First-principles data

At the GGA-PBEsol level, Y8GaSe4S3 [R-3m] shows a bulk modulus of 86 GPa.
According to r²SCAN, a neutral Sn-on-Pd antisite (site 1 of 3) in Pd4NiCuSn2 [Pmmm] (32-atom cell, from the pure elements) has a defect formation energy of 1.64 eV.